DFT results

Compound & Symmetry & Theory & Remark & E$_{f}$ [eV per atom] \\
\hline
tetragonal Ga1 Ir2 W1 & P4/mmm & RPA@r2SCAN & - & -0.40 \\
rhombohedral C5 Hf2 Nb2 W1 & R3m & r2SCAN+SOC & doubtful: it includes the strain energy of another functional's geometry & -0.71 \\
trigonal C1 Si4 Sn1 & P3m1 & BEEF-vdW & - & 0.29 \\
orthorhombic Mn3 S1 Te2 & Imm2 & DFT (r2SCAN) & not the ground state & -0.70 \\